At the r2SCAN molecular dynamics level, the recoil ejection of HfF from the surface of a-HfO2 carrying 6.7 OH nm⁻², 5.0 nm⁻² of which were then replaced by F (Hf at z_top − 4.36 Å (z_top = highest atom), HfF kicked as one unit along the outward normal with its shared ligands, bonded to the surface via 5 Hf-O and 1 F-Hf, A = 1.19 nm², T = 0 K, 26.71 eV recoil, single trajectory) (remark: may be off, as the trajectory didn't conserve energy well; a learned potential made the glass) shows an increase in potential energy at t = 241.3 fs of 15.82 eV, an increase in potential energy at t = 280 fs of 18.46 eV, an increase in potential energy at t = 322 fs of 18.82 eV, an increase in potential energy at t = 364 fs of 19.12 eV and an increase in potential energy at t = 410.5 fs of 18.86 eV. At the r2SCAN molecular dynamics level, one impact of a neutral 25 eV Ar atom on (0001) surface of β-Si3N4 bearing 6.0 F and 6.0 NH per nm² (incidence along the surface normal, impact parameter 0.15 Å with respect to H at height 0.7 Å and 0.52 Å with respect to N at depth 0.2 Å, surface temperature 0 K, depth counted downward from the top host atom) (remark: one trajectory, not a mean) shows an increase in potential energy at t = 40.6 fs of 15.01 eV, an increase in potential energy at t = 74 fs of 17.27 eV, an increase in potential energy at t = 102.5 fs of 14.88 eV, an increase in potential energy at t = 123.4 fs of 12.17 eV, an increase in potential energy at t = 161 fs of 9.61 eV and an increase in potential energy at t = 178.7 fs of 8.97 eV. According to r2SCAN molecular dynamics, the recoil ejection of Cl from the surface of p(2×2)-reconstructed Si(100) slab (initially adsorbate-free, tilted dimers) with Cl added at a surface density of 8.5 nm⁻² (one trajectory with 4.509 eV imparted along the outward normal to the topmost atom, Cl, held to the surface by 1 Cl-Si bond, 1.18 nm² surface cell at 0 K) (remark: may be off, as the trajectory didn't conserve energy well) has an increase in potential energy at t = 10.49 fs of 0.65 eV, an increase in potential energy at t = 23.27 fs of 1.61 eV, an increase in potential energy at t = 39.39 fs of 2.40 eV, an increase in potential energy at t = 105.2 fs of 2.88 eV, an increase in potential energy at t = 176.65 fs of 3.23 eV and an increase in potential energy at t = 243.97 fs of 2.94 eV.